{"compound": "Be2Cd3S4Te", "space_group": "R3m, no. 160", "method": "DFT-r2SCAN", "reciprocal of the direction-averaged inverse hole effective mass [m_0]": 0.404}
{"compound": "ScTiMn2", "space_group": "P4/mmm, no. 123", "method": "r2SCAN-L", "remark": "doubtful", "magnetization M [μB/atom]": 0.66}
{"compound": "SnF2", "space_group": "P4/nmm", "system": "on the lattice of PbF2", "method": "HISS", "calculated minimum vertical band gap [eV]": 4.713}
{"compound": "Ti4TaSi5", "space_group": "P4/mmm", "system": "on the lattice of Ti4TaAl5", "method": "DFT-PBEsol", "optical reflectivity at a wavelength of 589 nm [%]": 61.44, "index of refraction n for 589 nm light": 2.283, "extinction coefficient κ (λ = 589 nm)": 3.592, "index of refraction n for 193 nm light": 1.308, "extinction coefficient κ (λ = 193 nm)": 2.878}
{"compound": "Ag2ZnSiS4", "space_group": "Pc", "system": "+1% uniaxial strain along [001]", "method": "DFT-HSE06", "electron effective mass [m_0]": 0.23}
{"compound": "Ti3TaTl2C2", "space_group": "P3m1, no. 156", "method": "PET-MAD-S 1.6 (machine-learned potential)", "volume [A^3/atom]": 15.4}
{"compound": "Zn4MnSe4Te", "space_group": "I-4, no. 82", "method": "r2SCAN+rVV10", "magnetization M [μB/atom]": 0.50}
{"compound": "Ti3Sn", "space_group": "Pm-3m", "system": "+2.4% biaxial strain in the (110) plane, other dimensions held", "method": "rev-vdW-DF2", "N(E) within ~0.2 eV of EF [states/eV per atom]": 1.566, "average band velocity magnitude at EF [10⁵ m/s]": 1.754, "ΔE vs. the undeformed cell [meV/atom]": 15.59, "half-trace of the in-plane stress tensor (compression negative) [GPa]": 6.034}
{"compound": "Mg2Y3Tl", "space_group": "P-3m1, no. 164", "method": "mBEEF", "N(E) within ~0.2 eV of EF [states/eV per atom]": 0.726}
{"compound": "W2MoSe6", "space_group": "P-6m2, no. 187", "method": "SCAN", "reciprocal of the direction-averaged inverse hole effective mass [m_0]": 0.992}
{"compound": "NbW5", "space_group": "C2/m, no. 12", "method": "DFT (LDA)", "N(E) within ~0.2 eV of EF [states/eV per atom]": 0.407}
{"compound": "Fe2ZnSi", "space_group": "P4/mmm, no. 123", "method": "LDA (VWN)", "magnetization M [μB/atom]": 0.33}
{"compound": "Gd2Pd6In", "space_group": "P-3m1, no. 164", "method": "DFT-r2SCAN", "elastic stiffness coefficient c33 [GPa]": 138.8, "elastic stiffness coefficient c44 [GPa]": 11.75, "maximum local spin moment [Bohr magnetons]": 7.092, "ν (Hill average)": 0.405, "longitudinal sound velocity vl (polycrystalline) [km/s]": 3.788, "polycrystalline shear wave velocity [km/s]": 1.516}
{"compound": "PdNiSn2", "space_group": "P4mm, no. 99", "system": "biaxially strained by +4.5% in the (001) plane", "method": "DFT (LDA)", "N(E) within ~0.2 eV of EF [states/eV per atom]": 0.479, "average band velocity magnitude at EF [10⁵ m/s]": 5.037}
{"compound": "Li2MgY3S6", "space_group": "C2/m, no. 12", "method": "HSEsol", "calculated bandgap energy [eV]": 0.00}
{"compound": "BaSrAl4Ge4", "space_group": "Cmmm", "system": "+4.5% shear strain between [100] and [001]", "method": "DFT-PBEsol", "remark": "doubtful", "ΔE vs. the undeformed cell [meV/atom]": 2.904}